4H hexagonal silver, +1% uniaxial strain along [11-20] / LDA / density of states within about 0.2 eV of the Fermi level: 0.279 states/eV per atom / mean Fermi velocity: 13.58 10⁵ m/s / energy relative to the unstrained cell: 0.522 meV/atom / uniaxial stress, positive in tension: 0.820 GPa
FeCr4 (I4/m) / BLYP / density of states within about 0.2 eV of the Fermi level: 1.101 states/eV per atom / spin polarisation near the Fermi level: 26.14 % / largest spin moment on one atom: 1.502 μB
Ga4Fe5Si (P4/mmm), on the lattice of Fe5Al4Si / BEEF-vdW / density of states within about 0.2 eV of the Fermi level: 0.996 states/eV per atom / spin polarisation near the Fermi level: -59.11 % / largest spin moment on one atom: 0.753 μB
PdCrP (P-62m), spins 120° order / LDA / density of states within about 0.2 eV of the Fermi level: 0.858 states/eV per atom / largest spin moment on one atom: 2.643 μB / energy relative to the parallel start: 135.2 meV per Cr atom